Simulation summary

The Mg-As pair (MgSi–AsSi) in 4H-SiC (4H polytype, charge 0, spin 1/2, on the quasi-cubic site of Si and the quasi-cubic site of Si, about C1 symmetry, nucleus: Si with 4 C at 1.85 to 1.89 Å, 1.85 Å from the atom with the most spin, the lower in isotropic coupling's size of 2 such) was studied in PBEsol on HSE06 geometries (remark: the isotropic part lacks core polarization), where its isotropic hyperfine constant a(²⁹Si) equals 16.9 MHz and its ²⁹Si dipolar hyperfine coupling T (A∥ = a<sub>iso</sub> + 2T) equals 0.27 MHz.